Calculated properties

r²SCAN+rVV10 predicts that La4GeTe2Se (space group P2/m) has a La–Ge nearest-neighbor distance of 3.03 Å, a La–Se nearest-neighbor distance of 3.08 Å and a La–Te nearest-neighbor distance of 3.24 Å.
r²SCAN predicts that Pt7SnSi2 (space group I4/mmm) has a Pt–Si nearest-neighbor distance of 2.43 Å and a Pt–Sn nearest-neighbor distance of 2.81 Å.
r²SCAN+rVV10 gives FrK2TaTe4 (space group I-42m) a Ta–Te nearest-neighbor distance of 2.62 Å, a K–Te nearest-neighbor distance of 3.46 Å and a Fr–Te nearest-neighbor distance of 3.80 Å.
r²SCAN+rVV10 predicts that ordered In0.75Al0.25Te (space group Pmn2_1) has an Al–Te nearest-neighbor distance of 2.63 Å and an In–Te nearest-neighbor distance of 2.94 Å.
r²SCAN predicts that La2FePdN (space group P4/mmm) has a Fe–N nearest-neighbor distance of 1.83 Å, a La–N nearest-neighbor distance of 2.63 Å and a La–Pd nearest-neighbor distance of 3.21 Å.
r²SCAN gives TiV4Ir5 (space group Pmma) a closest V–V contact distance of 2.52 Å, a V–Ir nearest-neighbor distance of 2.54 Å, a closest Ti–Ti contact distance of 2.55 Å and a Ti–Ir nearest-neighbor distance of 2.61 Å.
r²SCAN gives K3Mg2CdH9 (space group P-3m1) a Mg–H nearest-neighbor distance of 1.99 Å, a Cd–H nearest-neighbor distance of 2.05 Å and a K–H nearest-neighbor distance of 2.84 Å.
r²SCAN gives KCd2GaO4 (space group I-42m) a Ga–O nearest-neighbor distance of 1.85 Å, a Cd–O nearest-neighbor distance of 2.21 Å and a K–O nearest-neighbor distance of 2.65 Å.